Na$_{2}$Co$_{2}$(C$_{2}$O$_{4}$)$_{3}$·2H$_{2}$O (P2$_{1}$/c) | r2SCAN+U+rVV10 | elastic constant C$_{11}$: 114 GPa | elastic constant C$_{12}$: 38.5 GPa | elastic constant C$_{13}$: 19.1 GPa | elastic constant C$_{22}$: 67.0 GPa | elastic constant C$_{23}$: 22.9 GPa | elastic constant C$_{33}$: 32.1 GPa
Ta$_{2}$FeB$_{2}$ (P4/mbm) | r2SCAN | elastic constant C$_{11}$: 456 GPa | elastic constant C$_{12}$: 143 GPa | elastic constant C$_{13}$: 204 GPa | elastic constant C$_{33}$: 447 GPa | elastic constant C$_{44}$: 242 GPa | elastic constant C$_{66}$: 198 GPa
YAgSeS (P21) | r2SCAN | elastic constant C$_{44}$: 44.0 GPa | elastic constant C$_{55}$: 30.6 GPa | elastic constant C$_{66}$: 30.8 GPa | elastic constant C$_{15}$: -1.7 GPa | elastic constant C$_{25}$: 0.0 GPa | elastic constant C$_{35}$: -3.0 GPa
MgFeP (Pnma) | r2SCAN | elastic constant C$_{44}$: 81.6 GPa | elastic constant C$_{55}$: 62.5 GPa | elastic constant C$_{66}$: 59.9 GPa
Zr$_{5}$In (Cmmm) | r2SCAN | elastic constant C$_{11}$: 121 GPa | elastic constant C$_{12}$: 82.4 GPa | elastic constant C$_{13}$: 82.2 GPa | elastic constant C$_{22}$: 128 GPa | elastic constant C$_{23}$: 83.8 GPa | elastic constant C$_{33}$: 119 GPa
Cu$_{2}$Ag$_{3}$Zn$_{4}$ (C2/m) | r2SCAN | elastic constant C$_{46}$: -2.3 GPa
La$_{2}$Au$_{4}$Ga$_{3}$Al (P-4m2) | r2SCAN | elastic constant C$_{11}$: 160 GPa | elastic constant C$_{12}$: 56.2 GPa | elastic constant C$_{13}$: 88.8 GPa | elastic constant C$_{33}$: 138 GPa | elastic constant C$_{44}$: 45.7 GPa | elastic constant C$_{66}$: 26.4 GPa
Ni$_{8}$In$_{2}$Se (P4/mmm) | r2SCAN | elastic constant C$_{11}$: 232 GPa | elastic constant C$_{12}$: 140 GPa | elastic constant C$_{13}$: 138 GPa | elastic constant C$_{33}$: 229 GPa | elastic constant C$_{44}$: 83.3 GPa | elastic constant C$_{66}$: 84.9 GPa
Mg$_{5}$AgGa$_{2}$ (Pbam) | r2SCAN | elastic constant C$_{11}$: 94.9 GPa | elastic constant C$_{12}$: 31.6 GPa | elastic constant C$_{13}$: 28.1 GPa | elastic constant C$_{22}$: 80.8 GPa | elastic constant C$_{23}$: 49.4 GPa | elastic constant C$_{33}$: 78.6 GPa
Co$_{2}$Sn$_{13}$ (P-1) | r2SCAN | elastic constant C$_{44}$: 23.6 GPa | elastic constant C$_{55}$: 21.8 GPa | elastic constant C$_{66}$: 22.0 GPa | elastic constant C$_{14}$: 2.4 GPa | elastic constant C$_{15}$: -5.1 GPa | elastic constant C$_{16}$: -6.2 GPa
InMoO$_{4}$ (C2/c) | r2SCAN+U | elastic constant C$_{46}$: -13.2 GPa
CaTi(PO$_{4}$)$_{2}$ (C2/c) | r2SCAN | elastic constant C$_{11}$: 101 GPa | elastic constant C$_{12}$: 43.5 GPa | elastic constant C$_{13}$: 33.5 GPa | elastic constant C$_{22}$: 224 GPa | elastic constant C$_{23}$: 80.6 GPa | elastic constant C$_{33}$: 135 GPa
SrAg$_{2}$SnSe$_{4}$ (I222) | r2SCAN+rVV10 | elastic constant C$_{44}$: 13.4 GPa | elastic constant C$_{55}$: 15.1 GPa | elastic constant C$_{66}$: 15.7 GPa
3R-Pr$_{5}$Ni$_{19}$ | r2SCAN | elastic constant C$_{11}$: 214 GPa | elastic constant C$_{12}$: 115 GPa | elastic constant C$_{13}$: 92.7 GPa | elastic constant C$_{33}$: 235 GPa | elastic constant C$_{44}$: 59.2 GPa | elastic constant C$_{14}$: 4.7 GPa
MnCu$_{3}$Al$_{4}$ (P4/mmm) | r2SCAN | elastic constant C$_{11}$: 183 GPa | elastic constant C$_{12}$: 91.6 GPa | elastic constant C$_{13}$: 122 GPa | elastic constant C$_{33}$: 134 GPa | elastic constant C$_{44}$: 109 GPa | elastic constant C$_{66}$: 95.6 GPa
Al2SnOCl6 (P21/c) | r2SCAN+rVV10 | elastic constant C$_{44}$: 3.0 GPa | elastic constant C$_{55}$: 7.4 GPa | elastic constant C$_{66}$: 6.4 GPa | elastic constant C$_{15}$: 1.6 GPa | elastic constant C$_{25}$: 0.2 GPa | elastic constant C$_{35}$: -1.4 GPa